Calculated properties

Formula; Space group; Case; Method; Remark; Result
CaAl2Te4; -; (100) film, about 12 Å thick (on the ordered crystal's own axes), with S for the outermost Te; DFT-LDA; -; ionisation energy 5.88 eV
GaAl2N3(100) surface; I-4m2, #119; 6.3 Å film; HSE; -; surface energy 2.25 J/m^2
Nb6Mo5Pt; C2/m; -; HSE; -; electronic DOS in a window of about ±0.4 eV centered on the Fermi energy 0.435 states/eV per atom
MgCd2Zn2Se5; R3m; (11-20) surface, 8.3 Å film; GGA-PBEsol; -; calculated band gap 1.72 eV
RhCu5(110) surface; P4/mmm, #123; 7.3 Å film; vdW-DF3-opt1; doubtful; electronic DOS in a window of about ±0.2 eV centered on the Fermi energy 0.851 states/eV per atom
FeCo2Pt(110) surface; P4mm, #99; 5.6 Å film; HSE; -; "electronic DOS in a window of about ±0.2 eV centered on the Fermi energy 0.276 states/eV per atom; spin polarisation in the vicinity of the Fermi level -14.99 %; maximum spin magnetic moment on a single atom 3.387 μ_B"
Ta2NbWC4; R3m; -; PET-OMAD-S (machine-learned potential); -; enthalpy of formation -0.46 eV atom⁻¹
Ca5LaN4(010) surface; C2/m, #12; 3.6 Å film; HSE; -; work function 2.17 eV
Sr6Zn5Al; Cmmm, #65; Ba on the Sr site (8-fold site), 16.7% Ba; GGA-PBEsol; -; "unit-cell parameter a 5.436 Å; unit cell dimension b 16.29 Å; length of lattice vector c 7.839 Å; average bond length at the dopant site (8 nearest neighbors) 3.385 Å; relative change in volume per atom 2.249 %"
Mg2Cd3Te5; Cm; Sb substituting for Cd (site 1 of 3), 1 in 9; GGA-PBEsol; -; calculated highest occupied to lowest unoccupied eigenvalue gap 0.377 eV
Ti3Cr2Si3; P63/mcm, #193; neutral missing Si atom, 32-atom cell; r²SCAN; -; "average outward relaxation of the first-neighbor shell around the defect -0.050 Å; maximum host-atom displacement 0.621 Å"
lithium strontium orthosilicate; I-42m, #121; -; DD-RSH-CAM; -; "calculated largest energy gap near the Fermi level 8.978 eV; calculated highest occupied to lowest unoccupied eigenvalue gap 8.978 eV"
ScHf2Pt9; P4/mmm, #123; neutral O in an interstitial position, 24-atom cell; HSE; -; electronic DOS in a window of about ±0.4 eV centered on the Fermi energy 0.329 states/eV per atom
Bi2OS2; C2/m, #12; -; HSE06+D3; -; average interlayer distance d 5.382 Å
KGdPdO3(100) surface; C2/m, #12; 12.5 Å film; r²SCAN; -; magnetic moment 1.17 μ_B/atom
Nb3W4Mo4; -; film with its surfaces parallel to the (100) planes, about 14 Å thick (on the ordered crystal's own axes), with Ta for the outermost W; HISS; -; work function 3.84 eV